Simulation summary

Calculations on the reaction O-[C4H12NSi]* + Hf(NMe2)4 → O-Hf(NMe2)3* + [C4H12NSi]NMe2* (Hf(NMe2)4 = tetrakis(dimethylamido)hafnium) at a full inhibitor layer of bis(dimethylamino)dimethylsilane (bound by SiMe2(NMe2)2 + H* → SiC4H12N* + C2H7N; 2.0 per nm²) on amorphous TiO2 with 4.1 OH/nm² (1.46 nm² supercell) with r2SCAN+rVV10 (remark: not checked against measurements; one patch of a glass that a learned potential made) yield a reaction energy with the products still adsorbed, referenced to the separated reactants of -0.84 eV.